Crystal & Space group & Theory & Mean atomic volume [Å3/atom] \\
\hline
Fe₄ZnF₁₂ & C2/m & r²SCAN+U & 13 \\